Sc3Pt2Zn9 (C2/m), neutral Zn vacancy (8-fold site), 28-atom cell by DFT-PBEsol → DOS within ~0.4 eV of E_F 0.544 states/eV per atom
GeTe2 (P41212) by PET-MAD-S 1.6+D3(BJ) (machine-learned potential) → enthalpy of formation 0.02 eV atom⁻¹